First-principles data

Within PBEsol, the (001) ordered Sc0.8Ga0.2N surface (Immm) (7.8 Å thin film) is found to have a VBM depth below vacuum of 3.2 eV.

Ce substituting for Hf in monoclinic HfO2 (P21/c) (1 in 8) was studied in r2SCAN, where its calculated largest eigenvalue gap in the neighborhood of the Fermi level equals 2.283 eV and its calculated gap between the highest occupied and lowest unoccupied levels equals 2.283 eV. As measured, undoped HfO2 (monoclinic, P21/c) has a band gap of 6.0 eV (approximate).

Within PBEsol, neutral antisite Al on the Ga sublattice (site 2 of 3) in ordered In0.125Ga0.375Al0.5N (P1) (pure-element reservoirs, 32-atom supercell) (remark: doubtful: it relaxed to a cell whose proportions differ from the given one's by over 8%) is found to have an E_form of -1.8 eV.

Neutral antisite S on the Cu sublattice in BaCu3S3 (R-3) (supercell of 28 atoms) was studied in optB88-vdW, where its D(E) averaged from about 0.4 eV below to about 0.4 eV above EF equals 0.618 states/eV per atom.

Within r2SCAN, the (100) surface of ZrAuCu (I4mm) (3.4 Å film) is found to have an average nearest-neighbour interatomic distance of 2.604 Å, a height difference between the highest and lowest nuclei in the film of 1.873 Å and a shortest interatomic distance of 2.596 Å.

Within HSE06, the (11-20) ordered Ga0.8Al0.2As0.8Sb0.2 surface (R3m) (6.1 Å thin film) is found to have an EA of 4.6 eV.

Sc3CF3 (R-3) was studied in r2SCAN+D3(BJ), where its E_form equals -2.7 eV/atom.

Within PBEsol, the (11-20) Mo3Ru5 surface (P-6m2) (4.1 Å thin film) is found to have a WF of 4.3 eV.